First-principles data

## hexagonal Ti2Si in P-62m, No. 189
HSE06 results
calculated energy band gap: 0.00 eV

## monoclinic zinc diarsenide, As-site Mn (site 3 of 4), 1 in 16
OFR2 results
total magnetization of the cell: 4 Bohr magnetons
highest spin magnetic moment among all atomic sites: 3.897 Bohr magnetons

## tetragonal GaBP2 in P-4m2, No. 115
vdW-DF-C09 results
calculated largest E_g near the Fermi energy: 0.339 eV
calculated energy of the lowest unoccupied state relative to the highest occupied state: 0.339 eV

## monoclinic ordered In0.8Ga0.2Te0.6Se0.4 in Cm, No. 8, neutral Te vacancy (site 2 of 3), 30-atom cell, from the pure elements
HSE06 results
remark: doubtful: it includes the strain energy of another functional's geometry
formation energy E_f: 0.81 eV

## orthorhombic TiCoGe in Pnma, No. 62, Ge-site Si, 1 in 8
LDA results
N(E) within ~0.4 eV of E_F: 0.768 states/eV per atom

## Ta2Nb, (10-10) thin film, about 12 Å thick ({211} on the underlying cubic axes)
PBEsol results
unit-cell edge length a: 2.849 Å
unit-cell parameter b: 4.629 Å
mean nearest-neighbor separation: 2.739 Å
out-of-plane distance between the outermost atoms: 10.33 Å

## monoclinic Mg2GaAl2 in P2/m, No. 10, (001) surface, 13.8 Å film
rMS-RPBEl results
N(E) within ~0.2 eV of E_F: 0.511 states/eV per atom

## In2AlBSb4 in Pmm2, Si substituting for B, 1 in 4
PET-OMat-S+D3(BJ) (machine-learned potential) results
substitution energy E_sub: -1.06 eV

## PdSnSe3, Se-site Bi (next to 3 Pd) in a sheet, 1 in 12
PET-OMat-S (machine-learned potential) results
substitution energy E_sub: 0.33 eV

## Hf2Ni2GaBi in I-42d, (100) surface, 8.5 Å film
r2SCAN-L results
vacuum work function: 3.96 eV

## rhombohedral CsRhSe2 in R3m, No. 160, (11-20) surface, 3.9 Å film
r2SCAN results
surface energy σ: 0.36 J/m²

## rhombohedral ordered Ga0.4Al0.6As0.4Sb0.6 in R3m, No. 160
PBEsol results
compression modulus: 58 GPa

## WO2Cl2 in Cc, sheet, 3 layers
r2SCAN+rVV10 results
ionization potential: 8.34 eV

## ZrWSi, (001) thin film, about 8 Å thick (on the ordered crystal's own axes)
HSE06 results
calculated energy band gap: 0.00 eV

## monoclinic Ta2SnO6 in C2/m, No. 12, (010) surface, 7.7 Å film
BEEF-vdW results
conduction band minimum below the vacuum level: 3.28 eV

## ZrNiCuAl in P-3m1, neutral Ni vacancy, 32-atom cell
r2SCAN results
N(E) within ~0.4 eV of E_F: 0.526 states/eV per atom